rhombohedral Bi$_2$Te$_3$ (space group No. 166), Fe-on-Bi substitution; r²SCAN+rVV10 with HSE06 band edges (remark: this method missed its lab check); maximum stable charge state, q$_{max}$ 0.00 e; minimum stable charge q$_{min}$ -1 e
amorphous mixed oxide of indium, gallium and zinc in the atomic proportions 2:3:1, O atom (neighbours Ga at 1.90 Å (which has 4 O), Ga at 1.90 Å (4 O), Zn at 2.00 Å (4 O), Zn at 2.15 Å (4 O)), defect-free, melt-quenched sample 8; LAK ΔSCF on r²SCAN geometries (remark: not checked against measurements; a learned potential made the glass); O 1s core-level binding energy shift relative to the O average in the defect-free film 0.85 eV
glassy TiSi$_2$O$_6$, one CO molecule, at one cell's bottleneck, in a ring of 2 Ti, 4 Si and 6 O atoms, centred 1.91 Å from the nearest atom of the undisturbed glass, closest contact O to O 2.55 Å; rev-vdW-DF2 on r²SCAN+rVV10 geometries (remark: not checked against measurements; a learned potential made the glass); E$_a$ for permeation (highest transition state on the easiest route through the glass vs. the free gas) 1.06 eV
benzotriazole adsorbed on bare monoclinic HfO2(-111), coverage 0.76 per nm², reacted: split into C6H4N3 (on Hf) and H (on O), 1 N-H bond opened; HSE06-D3//r²SCAN+rVV10 (remark: other products may be lower); energy change on reactive adsorption of the gas-phase molecule (negative if exothermic) -2.65 eV
reaction Al(CH3CH(CH2)CH3)3* → Al(CH3CH(CH2)CH3)2* + CH3CH(CH2)CH3* on Al-terminated RuAl(100) precovered with 6.2 CO per nm², 1.61 nm² of surface per periodic cell; harmonic transition-state theory on RPBE//rev-vdW-DF2 (remark: the barrier may be far too high, as the path may not begin at the reactant's lowest pose; the layer rearranges into a higher form than its reference, and a lower one may exist; any barrier to entering the layer is left out; only an estimate, as no saddle converged; may be too fast, as any rise to the separated fragments isn't counted); log10 of the probability of reaction per impinging gas molecule at 300 °C, provided the layer does not block it -32.7
α-Al$_2$O$_3$, pair made of a Ge-on-Al substitution and a Ge-on-Al substitution, minimum-energy configuration at every charge state; DD-r²SCAN (remark: the pair may not be bound; not checked against measurements); lowest diagonal component of the elastic dipole tensor in its principal axes, for charge state +2 and a Fermi level at the valence band edge (positive if it swells the crystal) 0.1 eV; median eigenvalue of P$_{ij}$ for q = +2 and E$_F$ = E$_v$ (positive = lattice expansion) 0.4 eV; most positive principal value of the elastic dipole tensor for charge state +2, Fermi level pinned at the VBM (positive for an expansive defect) 16.2 eV
(110) face of bare tungsten, ordered monolayer of the carboxylic acid C13H23F3O2 (R-COOH → RCOO* + ½ H2, R = 12,12,12-trifluorododecyl), 4.72 molecules/nm², 1 per cell; rev-vdW-DF2 (remark: this kind of calculation missed its lab check; a carboxylate has bent over, and binds through its carbon too); z$_{max}$(molecules) − z$_{max}$(uncoated surface), excluding H atoms 15.8 Å
cyclic CH(CH$_3$)CH$_2$CH$_2$CH$_2$CH$_2$ adsorbed on the Si-terminated HfSi(210) surface (lattice parameters b < c < a); rev-vdW-DF2; ΔZPE of adsorption -0.03 eV; sum of net atomic Bader charges over the adsorbate -0.09 e; ΔΦ (after minus before adsorption) at one adsorbate per 1.07 nm² -0.46 eV; largest harmonic frequency of the adsorbed species 3005 1/cm
gaseous MnCp(OH), name: (cyclopentadienyl)(hydroxo)manganese; G0W0@ωB97X-D3(BJ)//ωB97X-D3(BJ) (remark: not checked against measurements); vertical ionization energy from occupied level 13 (counted from the HOMO, degenerate levels as one) 14.0 eV; vertical ionization energy from occupied level 14 (counted from the HOMO, degenerate levels as one) 14.0 eV; vertical ionization energy from occupied level 15 (counted from the HOMO, degenerate levels as one) 15.2 eV; vertical ionization energy from occupied level 16 (counted from the HOMO, degenerate levels as one) 15.7 eV; vertical ionization energy from occupied level 17 (counted from the HOMO, degenerate levels as one) 17.6 eV; vertical ionization energy from occupied level 18 (counted from the HOMO, degenerate levels as one) 18.1 eV
one H atom on substrate-free graphene with a hexagonal six-vacancy cluster and O_C substitutions at its 6 rim sites, atom at the site where it lands; HSE06-D3(BJ) on r²SCAN+rVV10 geometries; net spin magnetisation 1 μ_B
interstitial H near the interface of amorphous Al2O3 on SnO(001), 0.0 Å into the SnO from interface 1, bonded to 1 O at charge +1, bonded to 1 Sn at charge -1, Fermi level at the VBM of SnO, against H2 molecules; HISS (remark: one site in one model; includes a wider rearrangement of the stack; not checked against measurements); E^f (q = +1) 0.36 eV
corundum-type Ga$_2$O$_3$, S-on-O substitution, charge-neutral; r2SCAN; S–Ga distance to the 2 nearest Ga neighbors 2.16 Å; stretching force constant between sulfur and each of its 2 nearest gallium atoms 12.3 eV/Å²; interatomic distance r(S–Ga) to the 3rd through 4th closest Ga atoms 2.26 Å; spring constant for stretching between sulfur and the 3rd to 4th closest gallium atoms 8.1 eV/Å²